DFT results

formula; case; method; remark; smallest eigenvalue of the static dielectric tensor; intermediate principal value of the static permittivity tensor; highest principal value of the static permittivity tensor
perovskite BaZrO3 with 1 La_Ba and 1 Li_Ba substitutions in 8 formula units; lowest arrangement found, stress-free, space group Pm, pseudocubic axes a ≤ b ≤ c, single domain at 0 K and fixed strain; PBEsol; "the same calculation in r2SCAN+rVV10 missed its lab check; a very soft mode makes the permittivity uncertain along one axis; the cell is polar, so this may be a frozen ferroelectric's response"; 45.4; 69.4; 90.3